DFT results

HSE06 ΔSCF on r²SCAN+rVV10 geometries gives a C atom (in C5H12CuNO; bonded to 2 H, N and C) of the adsorbed product of the step O-H* + Cu(dmap)2 → O-Cu(dmap)* + Hdmap (dmap = 1-dimethylamino-2-propoxo) on α-cristobalite SiO₂(101) slab with single (Q3) silanols at a coverage of 4.9 nm⁻² (surface concentration Γ = 0.61 nm⁻²) (remark: its lab check passed, but had no case like this; the product may have lower forms) a C 1s core-level binding energy (CLBE, from the surface's pre-adsorption vacuum level, aligned to one measured peak) of 291.97 eV.
PBEsol ΔSCF on r²SCAN+rVV10 geometries gives a C atom (in C8H21N2Si; bonded to 3 H and C; one of 4 alike) of reacted SiH2(NEt2)2 (split into C8H21N2Si (on O) and H (on Mo)) on Mo(110), with half a layer of O in threefold hollows (2×1) (coverage 0.55 per nm²) (remark: its lab check passed, but had no case like this; other products may be lower; the hole is probably overscreened in this small cell) a binding energy of the C 1s photoemission line (zero at the Fermi level, calibrated using one measured line) of 285.04 eV.